Calculated properties

Crystal & Case & Functional & Remark & ¹³C hyperfine A-tensor eigenvalue closest to zero [MHz] & A(¹³C) principal value (second largest in magnitude) [MHz] & Principal ¹³C hyperfine coupling constant of largest magnitude [MHz] & Core polarisation term of the ¹³C isotropic HFCC [MHz] \\
\hline
4H-carborundum & Co$_\text{Si}$ center, 4H polytype, charge 0, spin 1/2, on the hexagonal site of Si, about Cs symmetry, nucleus: C with 3 Si at 1.87 to 1.89 Å and 1 Co at 1.93 Å, 1.93 Å from the atom with the most spin, mean of 2 alike & hybrid DFT (HSE06) & may be spin-contaminated & -20.8 & -28.9 & -67.5 & 18.6 \\